{"compound": "monoclinic Zn6TeS4Se", "space_group": "Cm", "method": "AK13", "average electron effective mass [m₀]": 0.28}
{"compound": "trigonal RuZrBr6", "space_group": "P31m", "method": "LDA", "average electron effective mass [m₀]": 1.41}
{"compound": "Na2CdGeSe4", "space_group": "I-42m", "method": "MGGAC", "average electron effective mass [m₀]": 0.44}
{"compound": "K6B2SbAsP2", "space_group": "P1", "method": "TASK", "average electron effective mass [m₀]": 1.05}
{"compound": "monoclinic MoW2S5Te", "space_group": "Cm", "method": "GFN1-xTB (tight binding)", "remark": "doubtful", "average electron effective mass [m₀]": 0.86}
{"compound": "tetragonal SnGe3Si6", "space_group": "I-4m2", "method": "HSE06", "average electron effective mass [m₀]": 0.27}
{"compound": "tetragonal MgRb2I4", "space_group": "I4/mmm", "method": "PBEsol", "average electron effective mass [m₀]": 0.70}
{"compound": "rhombohedral BaLi4Sb2", "space_group": "R-3m", "method": "r2SCAN", "average electron effective mass [m₀]": 0.41}
{"compound": "Mg2Si2P3Sb", "space_group": "C2", "method": "MS1", "average electron effective mass [m₀]": 0.33}
{"compound": "trigonal ScAgS2", "space_group": "P3m1", "method": "HSE06", "average electron effective mass [m₀]": 0.87}
{"compound": "triclinic Zn3MgCd2Te6", "space_group": "P1", "method": "r2SCAN", "average electron effective mass [m₀]": 0.12}
{"compound": "Sr2MgBN3", "space_group": "P4/mmm", "method": "PBEsol", "average electron effective mass [m₀]": 0.18}
{"compound": "trigonal FeBaAsO6", "space_group": "P312", "method": "r2SCAN", "remark": "not the ground state", "average electron effective mass [m₀]": 1.30}
{"compound": "rhombohedral Pb3Mg2S3Se2", "space_group": "R-3m", "method": "PBEsol", "average electron effective mass [m₀]": 0.27}
{"compound": "triclinic Al4Te4BrClI2", "space_group": "P1", "method": "rVV10", "average electron effective mass [m₀]": 0.35}
{"compound": "monoclinic Ir2SbAsSe2", "space_group": "P21", "method": "PBEsol", "remark": "doubtful", "average electron effective mass [m₀]": 0.70}
{"compound": "Ba2SH2", "space_group": "P-3m1", "method": "AM05", "average electron effective mass [m₀]": 0.70}
{"compound": "Ga2Al2As3Sb", "space_group": "Fmm2", "method": "AK13", "average electron effective mass [m₀]": 0.19}
{"compound": "cubic CdInF3", "space_group": "Pm-3m", "method": "LDA", "average electron effective mass [m₀]": 0.53}
{"compound": "trigonal ZnCd5Se4Te2", "space_group": "P3m1", "method": "r2SCAN", "average electron effective mass [m₀]": 0.09}
{"compound": "Sr2ThLi2S5", "space_group": "C2/m", "method": "HISS+SOC", "average electron effective mass [m₀]": 0.53}
{"compound": "rhombohedral ZrGaCN", "space_group": "R3m", "method": "PBEsol", "average electron effective mass [m₀]": 0.38}
{"compound": "trigonal SnRbAs", "space_group": "P3m1", "method": "HSE06", "average electron effective mass [m₀]": 0.10}
{"compound": "rhombohedral WSnS4", "space_group": "R3m", "method": "HSE06+D3(BJ)", "average electron effective mass [m₀]": 0.78}
{"compound": "Rb2AuCuSe2", "space_group": "C2/m", "method": "r2SCAN", "average electron effective mass [m₀]": 0.37}
{"compound": "cubic AuLaNaAs", "space_group": "F-43m", "method": "r2SCAN", "average electron effective mass [m₀]": 0.16}
{"compound": "tetragonal Zn2MgBeTe4", "space_group": "P-42m", "method": "HSE06", "average electron effective mass [m₀]": 0.17}
{"compound": "rhombohedral BiCsS2", "space_group": "R3m", "method": "vdW-DF2", "average electron effective mass [m₀]": 0.24}
{"compound": "trigonal Cd6S3SeTe2", "space_group": "P3m1", "method": "r2SCAN+rVV10", "remark": "doubtful: the gap is so narrow that the bands may be inverted", "average electron effective mass [m₀]": 0.10}
{"compound": "monoclinic In2Ag2Te3Se", "space_group": "C2", "method": "HSE06", "average electron effective mass [m₀]": 0.09}
{"compound": "tetragonal Mg2CaH6", "space_group": "P4/mmm", "method": "PBEsol", "average electron effective mass [m₀]": 0.48}
{"compound": "trigonal Zn3HgCd2Te6", "space_group": "P3m1", "method": "mTASK", "average electron effective mass [m₀]": 0.12}